Calculated properties

We ran r2SCAN + one-dimensional multiphonon theory with HSE06 coupling on tin-site scandium in rutile tin(IV) oxide [P4_2/mnm] (net spin 1 μB at charge 0 and 0 μB at charge -1) (remark: depends on the cell's size; near or past the s-wave limit, so it only shows fast capture; such values missed their lab check badly, and real capture can be far faster) and found that its hole-capture cross section of the -1 charge state at 300 K, direct multiphonon process is 4.4e-14 cm².
We ran HISS + one-dimensional multiphonon theory with HSE06 coupling on oxygen-site tellurium in wurtzite zinc monoxide [P6_3mc] (net spin 0 μB at charge +2 and 1 μB at charge +1) (remark: a lower electronic state was found; one vibration describes it poorly; the carrier changes its orbital on the way; such values missed their lab check badly, and real capture can be far faster) and found that its hole-capture cross section of the +1 charge state at 300 K, direct multiphonon process is 1e-20 cm².